With rev-vdW-DF2, we obtain for cyclo[C(CHCH2)CHCHCHCH] adsorbed on Rh(100) (remark: this method missed its lab check) an energy of formation from CH₄(g) and H₂(g) of 4.45 eV.
With r²SCAN+rVV10//rev-vdW-DF2, we obtain for SiHCl₂ on the Si-terminated CoSi₂(111) surface with a precoverage of 3.4 EtCp per nm² (A = 1.49 nm²) (remark: the same calculation in rev-vdW-DF2 missed its lab check on clean surfaces; the layer has a lower arrangement that the search missed) a ΔE_f (vs. HCl(g), SiH₄(g), H₂(g)) of -2.47 eV.